Simulation summary

* TiSnTe4 in No. 36: r2SCAN+rVV10 formation energy -0.46 eV per atom
* C10H9N3 in P-1, at 0.5 GPa: DD-RSH-CAM theoretical band gap 5.09 eV